DFT results

formula  symmetry  method  result
CuCo2S4 (copper cobalt sulfide)  Fd-3m  r²SCAN  spectral width of the transparent region above the lowest plasmon frequency 0.00 eV; hyperbolic bandwidth 0.00 eV; CIE 1976 a,b chroma 7; L* value 74; a* value -4; b* 5
NaPF6 (sodium hexafluorophosphate)  P6322  r2SCAN+rVV10  lowest optical phonon frequency ω_opt(Γ) -21 1/cm; ω_max(Γ) with LO–TO splitting 910 1/cm
K3Li(SO4)2  P-3m1  r²SCAN  electronic part of the relative permittivity (εel) 2.34; lowest optic-mode frequency ω_opt,min 46 1/cm; ω_max(Γ) with LO–TO splitting 1238 1/cm
Li7Si2  P-3m1  PBEsol, harmonic  PBEsol frequency of the lowest zone-center optical mode (imaginary given as negative) 112 1/cm; GGA-PBEsol frequency of the top Gamma-point phonon excluding the LO shift 423 1/cm; lowest phonon frequency at cell-doubling q-points (PBEsol, negative if imaginary) 77 1/cm; largest imaginary phonon frequency from PBEsol (shown as negative, 0 if none) 0 1/cm; maximum lattice vibrational frequency at the PBEsol level 447 1/cm; PBEsol mean phonon frequency ⟨ω⟩ 289 1/cm
Sn2SI2  R-3m  HSE06  calculated Eg 1.19 eV
Li2CoF4  C2/m  r2SCAN+U  calculated smallest valence-to-conduction band separation at the same k-point 3.95 eV
ZnBN  R-3m  r2SCAN+rVV10  smallest principal plasma frequency ħω_p 0.29 eV; solar absorptivity of a planar surface 49 %; negative of the ratio of the real to the imaginary part of the permittivity at 633 nm 0.00; optical reflectance for 633 nm light 16 %
RbNaTa2O6  C2/m  r²SCAN  formation energy -2.83 eV per atom